compound; symmetry; system; functional; remark; result
VZrHf₂N₄; R3m, #160; Ti_Hf defect (site 2 of 2), 1/8 substitution; r2SCAN; doubtful: the cells may differ in a second way, such as a distortion that only some of them made, so their differences needn't come from the stated change; density of states within about 0.4 eV of the Fermi energy 0.366 states/eV per atom
KNa2Sb; Fm-3m; (110) surface, 13.6 Å film; rev-vdW-DF2; -; valence band maximum below the vacuum level 3.4 eV
CuPt₂Mo (110); P4/mmm, #123; 3.9 Å thick film; HISS; doubtful: it includes the strain energy of another functional's geometry; γ_surf 2.4 J/m2
Zn₂BeTe₃ (100); Imm2, #44; 8.4 Å thick film; PBEsol; -; electron affinity χ 3.3 eV
Hf₃Co₂Ge₄ (010); C2/m, #12; 4.0 Å thick film; PBEsol; -; electron work function 4.5 eV
Cu₃Ag₂Co (112̄0); P3̄m1, #164; 8.0 Å thick film; LDA; -; "density of states within about 0.2 eV of the Fermi energy 1.053 states/eV per atom; highest spin magnetic moment among all atomic sites 0.000 Bohr magnetons"
Ti4VPd3; P4/mmm; -; r2SCAN; -; density of states within about 0.4 eV of the Fermi energy 1.064 states/eV per atom
NiIrY₂B₂N₂; P4̄m2, #115; Yᵢ⁰ defect, 32 atoms/cell; r2SCAN; -; maximum host-atom displacement Δr_max 0.416 Å